## gas-phase oxidative addition IrCp(CO) + Cl2 → IrCpCl2(CO)
ωB97X-D3(BJ) results
Hirshfeld charge on the Ir in the product: 0.22 e